Computed values

InGaZnO<sub>4</sub> in the amorphous phase, O atom (neighbours Ga at 1.83 Å (which has 4 O), Zn at 1.91 Å (3 O), In at 2.03 Å (3 O); 2.98 Å from the defect) at an O vacancy holding one H (charge 0; as H on metal; the missing O was bonded to 3 In and 1 Zn; nearest metals In at 2.1 Å, Zn at 2.3 Å, In at 2.5 Å, In at 2.8 Å and Ga at 3.0 Å) by r2SCAN (remark: not checked against measurements; a learned potential made the glass; this form is never the stable one in HSE06) -> isotropic ¹⁷O hyperfine coupling -37.5 MHz, principal ¹⁷O hyperfine value (smallest in size) -25.0 MHz, principal ¹⁷O hyperfine value (middle in size) -25.3 MHz, principal ¹⁷O hyperfine value (largest in size) -62.1 MHz